First-principles data

MACE-MPA-0 (machine-learned potential) run on Cs2K2OsO4 [#12] finished: lowest optical phonon frequency at Γ (imaginary shown as negative) = 55.14 cm⁻¹
PET-OMAD-S (machine-learned potential) run on LaY2In6 [P6/mmm] finished: lowest optical phonon frequency at Γ (imaginary shown as negative) = 39.42 cm⁻¹
PBEsol run on Ca2WO5 [C2] finished: lowest optical phonon frequency at Γ (imaginary shown as negative) = 152.9 cm⁻¹
PBEsol run on Ir3Co4 [#166] finished: lowest optical phonon frequency at Γ (imaginary shown as negative) = 50.76 cm⁻¹
MACE-MPA-0 (machine-learned potential) run on WPt12 [#204] finished: lowest optical phonon frequency at Γ (imaginary shown as negative) = 61.54 cm⁻¹
r2SCAN run on Sr4Cu2Al3 [#12] finished: lowest optical phonon frequency at Γ (imaginary shown as negative) = 54.22 cm⁻¹
PBEsol run on LaRhCuZn [#160] finished: lowest optical phonon frequency at Γ (imaginary shown as negative) = 74.28 cm⁻¹
PET-MAD-S 1.6 (machine-learned potential) run on Hf5RhSb2 [I4/mcm] finished: lowest optical phonon frequency at Γ (imaginary shown as negative) = 47.94 cm⁻¹
rVV10 run on NbSe5 [#63] finished: lowest optical phonon frequency at Γ (imaginary shown as negative) = 26.64 cm⁻¹
SevenNet-l3i5 (machine-learned potential) run on In6N3PAs2 [#157] finished: lowest optical phonon frequency at Γ (imaginary shown as negative) = 52.82 cm⁻¹
PET-OMAD-S (machine-learned potential) run on Mg2Zn3Ga4 [Fmmm] finished: lowest optical phonon frequency at Γ (imaginary shown as negative) = 30.77 cm⁻¹
PBEsol run on Y6GaTe5 [#12] finished: lowest optical phonon frequency at Γ (imaginary shown as negative) = 53.30 cm⁻¹
PBEsol run on ordered CaAuAs0.5Sb0.5 [#156] finished: lowest optical phonon frequency at Γ (imaginary shown as negative) = 53.21 cm⁻¹
PBEsol run on MoIr5 [C2/m] finished: lowest optical phonon frequency at Γ (imaginary shown as negative) = 122.7 cm⁻¹
MACE-MPA-0 (machine-learned potential) run on AuAg4Sn [#38] finished: lowest optical phonon frequency at Γ (imaginary shown as negative) = 43.30 cm⁻¹
PET-OMAD-S (machine-learned potential) run on Pd4Au4Bi [#139] finished: lowest optical phonon frequency at Γ (imaginary shown as negative) = 67.62 cm⁻¹
PET-OMat-S (machine-learned potential) run on PdCo2Ge2 [#127] finished: lowest optical phonon frequency at Γ (imaginary shown as negative) = 49.61 cm⁻¹
PET-OMat-S (machine-learned potential) run on Ni8Al [#139] finished: lowest optical phonon frequency at Γ (imaginary shown as negative) = 180.7 cm⁻¹
PBEsol run on Hf3Co2Cu [#123] finished: lowest optical phonon frequency at Γ (imaginary shown as negative) = 49.79 cm⁻¹
PBEsol run on V5Au [#65] finished: lowest optical phonon frequency at Γ (imaginary shown as negative) = 116.0 cm⁻¹
PET-OMat-S (machine-learned potential) run on Hf2IrAl3 [#194] finished: lowest optical phonon frequency at Γ (imaginary shown as negative) = 63.63 cm⁻¹
SevenNet-l3i5 (machine-learned potential) run on ordered Sc0.6Ga0.2Al0.2N [#44] finished: lowest optical phonon frequency at Γ (imaginary shown as negative) = -62.45 cm⁻¹
PET-OMat-S (machine-learned potential) run on Pt4Cu [#166] finished: lowest optical phonon frequency at Γ (imaginary shown as negative) = 35.93 cm⁻¹
MACE-MPA-0 (machine-learned potential) run on WCr4 [#87] finished: lowest optical phonon frequency at Γ (imaginary shown as negative) = 140.7 cm⁻¹
MACE-MPA-0+D3(BJ) (machine-learned potential) run on ordered ZnSe0.5Te0.5 [#8] finished: lowest optical phonon frequency at Γ (imaginary shown as negative) = 40.36 cm⁻¹
MACE-MPA-0+D3(BJ) (machine-learned potential) run on ordered Mg0.5Cd0.5Se0.75Te0.25 [#160] finished: lowest optical phonon frequency at Γ (imaginary shown as negative) = 22.63 cm⁻¹
PET-OMAD-S (machine-learned potential) run on ordered Ta0.5Nb0.5C [#160] finished: lowest optical phonon frequency at Γ (imaginary shown as negative) = 161.9 cm⁻¹
PBEsol run on Cs4RhO4 [I4/m] (remark: not the ground state) finished: lowest optical phonon frequency at Γ (imaginary shown as negative) = 48.37 cm⁻¹
r2SCAN run on Fe3Al2B2 [#65] finished: lowest optical phonon frequency at Γ (imaginary shown as negative) = 154.0 cm⁻¹
PBEsol run on FeCoPt4Ni4 [#99] finished: lowest optical phonon frequency at Γ (imaginary shown as negative) = 48.40 cm⁻¹
MACE-MPA-0+D3(BJ) (machine-learned potential) run on CuC4NH3I [#2] finished: lowest optical phonon frequency at Γ (imaginary shown as negative) = 51.49 cm⁻¹
PBEsol run on SrMg3La2 [#123] finished: lowest optical phonon frequency at Γ (imaginary shown as negative) = 71.10 cm⁻¹